Cu2In2Te3S [C2, monoclinic] | r2SCAN+rVV10 and r2SCAN | mean electronic permittivity 11.34
diarsenic triselenide [P-3m1, trigonal] | r2SCAN+rVV10 and r2SCAN | mean electronic permittivity 24.82 [measured: As2Se3 (phase not stated): electronic permittivity 8.8 (along c, 300 K)]